DFT results

When Ba2MgSeO6 [Fm-3m, cubic] is calculated with SevenNet-l3i5 (machine-learned potential), the isotropic aggregate VP is 5.979 km/s, the vt (polycrystal) is 3.436 km/s and the elastic Debye temperature θD is 480.9 K.
We ran optPBE-vdW on the Sr4IrAu (101) surface [P4/mmm, tetragonal] (16.9-Å-thick slab) and found that its N(E) within ~0.2 eV of EF is 0.426 states/eV per atom.
We ran LDA on the CaAlAsO (11-20) surface [P63mc, hexagonal] (3.9-Å-thick slab) and found that its calculated minimum direct band gap is 2.376 eV.
When the MgCdSSe (100) surface [Pmn21, orthorhombic] (8.3-Å-thick slab) is calculated with HSEsol, the calculated VBM–CBM gap is 3.12 eV.
When the Zr2Ta3Ge4 (010) surface [P21/c, monoclinic] (10.4-Å-thick slab) is calculated with GGA-PBEsol, the N(E) within ~0.2 eV of EF is 0.514 states/eV per atom.
When Li substituting for Na (site 1 of 2) in KNa2LaCl6 [R3] (1 in 6) is calculated with GGA-PBEsol, the calculated widest gap in the density of states around EF is 4.646 eV and the calculated E_LUMO − E_HOMO is 4.646 eV.
When BaSrSi4 [P2/m, monoclinic] is calculated with r²SCAN, the N(E) within ~0.4 eV of EF is 0.218 states/eV per atom, the Voigt–Reuss–Hill shear modulus is 42.08 GPa, the VRH-averaged elastic modulus E is 101.9 GPa, the alloy formation enthalpy from the P-3m1 parent compounds BaSi2 and SrSi2 is 5.074 meV per atom, the Poisson's ratio (Hill) is 0.210 and the isotropic aggregate VP is 5.495 km/s.
When the Ar_i^{×} defect in Zr2Mo3Si4 [P21/c, monoclinic] (36-atom supercell) is calculated with r²SCAN, the N(E) within ~0.4 eV of EF is 0.518 states/eV per atom.